Cu3LaPO in P4/nmm; r²SCAN+rVV10; plasma frequency maximized over polarization directions: 4.31 eV; range of the plasma energy ħω_p over all directions (highest minus lowest): 3.92 eV
Pt3PdLi4 in P-6m2; r²SCAN+rVV10; plasma frequency maximized over polarization directions: 8.12 eV; range of the plasma energy ħω_p over all directions (highest minus lowest): 4.60 eV
cuprous phosphide in P6_3/mmc; r²SCAN+rVV10; plasma frequency maximized over polarization directions: 2.83 eV; range of the plasma energy ħω_p over all directions (highest minus lowest): 0.50 eV
ordered Sr0.5Ca0.5Ga3 in I-4m2; r²SCAN+rVV10; plasma frequency maximized over polarization directions: 4.47 eV; range of the plasma energy ħω_p over all directions (highest minus lowest): 3.33 eV
Zn2Y in Imma; r²SCAN+rVV10; plasma frequency maximized over polarization directions: 4.74 eV; range of the plasma energy ħω_p over all directions (highest minus lowest): 1.00 eV
GaCu2Sr in R-3m; r²SCAN+rVV10; plasma frequency maximized over polarization directions: 6.91 eV; range of the plasma energy ħω_p over all directions (highest minus lowest): 4.47 eV
Al3Cu2 in P-3m1; r²SCAN+rVV10; plasma frequency maximized over polarization directions: 6.42 eV; range of the plasma energy ħω_p over all directions (highest minus lowest): 0.63 eV
Tl5Te3 in I4/mcm; r²SCAN+rVV10; plasma frequency maximized over polarization directions: 3.05 eV; range of the plasma energy ħω_p over all directions (highest minus lowest): 1.16 eV
Pt7Pr5Sr2 in Cmcm; r²SCAN+rVV10; plasma frequency maximized over polarization directions: 4.54 eV; range of the plasma energy ħω_p over all directions (highest minus lowest): 2.39 eV
Ta2BiTeSe3 in R3m; r²SCAN+rVV10; plasma frequency maximized over polarization directions: 3.41 eV; average in-plane plasma frequency: 3.41 eV
In5MoSe2 in P-3m1; r²SCAN+rVV10; plasma frequency maximized over polarization directions: 6.52 eV; range of the plasma energy ħω_p over all directions (highest minus lowest): 5.89 eV
Ca3Ge3H2 in Cmcm; r²SCAN+rVV10; plasma frequency maximized over polarization directions: 4.06 eV; range of the plasma energy ħω_p over all directions (highest minus lowest): 3.06 eV
ordered Ba0.5Sr0.5Cu2Ga in R-3m; r²SCAN+rVV10; plasma frequency maximized over polarization directions: 6.36 eV; range of the plasma energy ħω_p over all directions (highest minus lowest): 4.20 eV
Al4Ag in P6_3/mmc; r²SCAN+rVV10; plasma frequency maximized over polarization directions: 8.68 eV; range of the plasma energy ħω_p over all directions (highest minus lowest): 1.12 eV
Sn2Ca3Ge3 in Cmcm; r²SCAN+rVV10; plasma frequency maximized over polarization directions: 5.43 eV; range of the plasma energy ħω_p over all directions (highest minus lowest): 3.99 eV
La2C2Cl in C2/c; r²SCAN+rVV10; plasma frequency maximized over polarization directions: 4.44 eV; range of the plasma energy ħω_p over all directions (highest minus lowest): 3.91 eV